Calculated properties

When Ba2Ag8Se7 in Pmn21 is calculated with r2SCAN shifted to the HSE06 gap, the index of refraction for a-polarized light (589 nm) is 3.42, the n_b(589 nm) is 3.95 and the refractive index n_c at 589 nm is 3.37. We ran r2SCAN+U+rVV10 shifted to the HSE06 gap on NiSbO2I in P21/m and found that its n_b(589 nm) is 2.34, its refractive index (589 nm, 26° from c) is 2.48 and its 589 nm refractive index along an indicatrix axis inclined at 20° to a is 2.58. When Na3H5Se4O16 in P-1 is calculated with r2SCAN shifted to the HSE06 gap, the 589 nm refractive index along an indicatrix axis inclined at 49° to a is 1.60, the 589 nm refractive index along an indicatrix axis inclined at 41° to a is 1.62 and the refractive index (589 nm, 53° from c) is 1.65. We ran r2SCAN+U shifted to the HSE06 gap on copper cobalt gallium oxide (CuCoGaO4) in No. 74 and found that its index of refraction for a-polarized light (589 nm) is 3.43, its n_b(589 nm) is 3.27 and its refractive index n_c at 589 nm is 4.49. We ran r2SCAN+U shifted to the HSE06 gap on cesium thallium vanadium fluoride (CsTl2V3F12) in No. 166 and found that its refractive index for 589 nm light polarised normal to the c axis is 1.60 and its refractive index n_c at 589 nm is 1.65. When Mg(IO3)2 (magnesium iodate) in No. 4 is calculated with r2SCAN shifted to the HSE06 gap, the n_b(589 nm) is 1.83, the 589 nm refractive index along an indicatrix axis inclined at 4° to a is 2.02 and the refractive index n for 589 nm light polarised almost normal to the a–b plane is 2.02. When mercury cadmium oxide (HgCdO2) in No. 12 is calculated with r2SCAN shifted to the HSE06 gap, the n_b(589 nm) is 2.17, the 589 nm refractive index along an indicatrix axis inclined at 10° to a is 2.21 and the refractive index (589 nm, 21° from c) is 2.57. When C8H4Cu3IN8 in No. 12 is calculated with r2SCAN+rVV10 shifted to the HSE06 gap, the refractive index (589 nm, 27° from c) is 1.92, the 589 nm refractive index along an indicatrix axis inclined at 62° to a is 2.22 and the n_b(589 nm) is 2.35. When C6H18N2O6S2Zn in C2/c is calculated with r2SCAN+rVV10 shifted to the HSE06 gap, the 589 nm refractive index along an indicatrix axis inclined at 7° to a is 1.58, the n_b(589 nm) is 1.61 and the refractive index n for 589 nm light polarised almost normal to the a–b plane is 1.61. When C3H3IO2 in Cmce is calculated with r2SCAN+rVV10 shifted to the HSE06 gap, the index of refraction for a-polarized light (589 nm) is 1.64, the n_b(589 nm) is 2.09 and the refractive index n_c at 589 nm is 2.08. We ran r2SCAN+rVV10 shifted to the HSE06 gap on Ho3NTe3 in No. 14 and found that its n_b(589 nm) is 3.19, its refractive index (589 nm, 5° from c) is 3.44 and its n(589 nm) nearly ⊥ bc is 3.71. We ran r2SCAN+U shifted to the HSE06 gap on potassium cerium indium bromide (K2CeInBr8) in No. 10 and found that its 589 nm refractive index along an indicatrix axis inclined at 32° to a is 1.70, its n_b(589 nm) is 1.75 and its refractive index (589 nm, 35° from c) is 1.78. We ran r2SCAN+rVV10 shifted to the HSE06 gap on potassium lanthanum bismuth sulfide (K3LaBi2S6) in No. 12 and found that its refractive index along c* at a wavelength of 589 nm is 2.54, its n_b(589 nm) is 2.81 and its index of refraction for a-polarized light (589 nm) is 2.81. When RbK2HgF6 in P21/c is calculated with r2SCAN shifted to the HSE06 gap, the n_b(589 nm) is 1.58, the 589 nm refractive index along an indicatrix axis inclined at 53° to a is 1.62 and the refractive index (589 nm, 20° from c) is 1.70. When ZnBa2B2S6 in No. 12 is calculated with r2SCAN shifted to the HSE06 gap, the refractive index (589 nm, 14° from c) is 2.14, the 589 nm refractive index along an indicatrix axis inclined at 12° to a is 2.47 and the n_b(589 nm) is 2.52. When PuNaTeSe in No. 160 is calculated with r2SCAN+rVV10 shifted to the HSE06 gap, the refractive index for 589 nm light polarised normal to the c axis is 3.47 and the refractive index n_c at 589 nm is 2.59. We ran r2SCAN shifted to the HSE06 gap on TbSeO3Cl in No. 62 and found that its index of refraction for a-polarized light (589 nm) is 1.76, its n_b(589 nm) is 1.81 and its refractive index n_c at 589 nm is 1.87. When SnGeO4 in I41md is calculated with r2SCAN shifted to the HSE06 gap, the refractive index for 589 nm light polarised normal to the c axis is 1.95 and the refractive index n_c at 589 nm is 2.02. When TlSr3NiO6 in C2/c is calculated with r2SCAN+U shifted to the HSE06 gap, the refractive index (589 nm, 10° from c) is 2.09, the n_b(589 nm) is 2.19 and the 589 nm refractive index along an indicatrix axis inclined at 11° to a is 2.37. When thallium scandium bromide (Tl4ScBr7) in No. 12 is calculated with r2SCAN+rVV10 shifted to the HSE06 gap, the refractive index (589 nm, 25° from c) is 2.17, the n_b(589 nm) is 2.22 and the 589 nm refractive index along an indicatrix axis inclined at 40° to a is 2.28. We ran r2SCAN shifted to the HSE06 gap on actinium ruthenium oxide (Ac5Ru2O12) in No. 12 and found that its n_b(589 nm) is 0.88, its refractive index n_c at 589 nm is 2.19 and its n(589 nm) for E ⊥ bc is 2.49. We ran r2SCAN+U shifted to the HSE06 gap on MnHfV2O6 in P1 and found that its index of refraction at 53° to the b-axis for a wavelength of 589 nm is 2.22, its 589 nm refractive index along an indicatrix axis inclined at 8° to a is 2.31 and its refractive index (589 nm, 44° from c) is 2.43. We ran r2SCAN shifted to the HSE06 gap on Rb2Ga2O9P2 in No. 2 and found that its 589 nm refractive index along an indicatrix axis inclined at 21° to a is 1.57, its index of refraction at 25° to the b-axis for a wavelength of 589 nm is 1.58 and its refractive index (589 nm, 53° from c) is 1.59. When C16H32Cl2Ga2N2O2 in P-1 is calculated with r2SCAN+rVV10 shifted to the HSE06 gap, the refractive index (589 nm, 40° from c) is 1.58, the 589 nm refractive index along an indicatrix axis inclined at 44° to a is 1.69 and the refractive index (589 nm, 51° from c) is 1.85.